tetragonal RbAgSi2 (P4/mmm) was studied in AM05 (remark: doubtful), where its mean electronic relative permittivity equals 4.907 and its long-wavelength refractive index (mean over directions) equals 2.215.
Within r2SCAN+D4, tetragonal NaCuC2 (P4/mmm) (-1% biaxial strain in the (110) plane) (remark: doubtful) is found to have a mean electronic relative permittivity of 4.731 and a long-wavelength refractive index (mean over directions) of 2.175.
rhombohedral Ga3Al4P3As4 (R3m) was studied in PBEsol (remark: doubtful), where its mean electronic relative permittivity equals 10.32, its mean lattice thermal conductivity at 300 K equals 27.25 W/(m K), its lattice thermal conductivity across the c axis at 300 K equals 31.57 W/(m K), its lattice thermal conductivity along the c axis at 300 K equals 18.61 W/(m K), its mean lattice thermal conductivity at 300 K with a single isotope of each element equals 27.62 W/(m K) and its long-wavelength refractive index (mean over directions) equals 3.213.
CsK2TlCl4 (P2/m) was studied in AK13, where its mean electronic relative permittivity equals 2.309 and its long-wavelength refractive index (mean over directions) equals 1.519.
Within r2SCAN, monoclinic PbCl2 (lead dichloride) (P21/m) is found to have a mean electronic relative permittivity of 4.036 and a long-wavelength refractive index (mean over directions) of 2.009. When PbCl2 (Pnma) is measured, the electronic permittivity is 4.5 (square of refractive index). When PbCl2 (cotunnite, Pnma) is measured, the refractive index is 2.217 (at 589 nm, natural mineral).
tetragonal Rb2Po (I4/mmm) was studied in r2SCAN, where its mean electronic relative permittivity equals 3.493 and its long-wavelength refractive index (mean over directions) equals 1.869.
Al2HfO5 (Cmcm) was studied in r2SCAN, where its mean electronic relative permittivity equals 3.339 and its long-wavelength refractive index (mean over directions) equals 1.827.
rhombohedral Sc2In2AlN5 (R3m) (on the lattice of Sc2Ga2AlN5) was studied in EV93, where its mean electronic relative permittivity equals 7.663, its long-wavelength refractive index (mean over directions) equals 2.768 and its birefringence (extraordinary less ordinary index) equals -0.074.